First-principles data

r²SCAN+SOC run on BaNbP₂O₈ in P-3m1, Si(P) defect, site fraction 1/6 finished: mean density of states in a window of roughly ±0.4 eV centred on E_F = 0.336 states/eV per atom
DFT (PBEsol) run on Ru₃Pt in P6₃/mmc, Ag(Ru) defect, site fraction 1/18 finished: mean density of states in a window of roughly ±0.4 eV centred on E_F = 1.088 states/eV per atom
DFT (PBEsol) run on Zr4V3Fe3W2 in R-3m finished: mean density of states in a window of roughly ±0.4 eV centred on E_F = 1.190 states/eV per atom, DOS spin polarization near E_F = -7.57 %, max. atomic spin moment m_s = 0.914 μB
SOGGA run on Ba₄LaO₅ in I4 finished: mean density of states in a window of roughly ±0.4 eV centred on E_F = 0.212 states/eV per atom